At the PBEsol level, β-PbO2 (space group P42/mnm) shows a lowest zone-centre optic mode frequency (negative when imaginary) of 16.16 cm⁻¹. According to PET-MAD-S 1.6+D3(BJ) (machine-learned potential), monoclinic ordered In0.4Ga0.6As (space group C2) has a θD from the mean sound velocity of 285.5 K.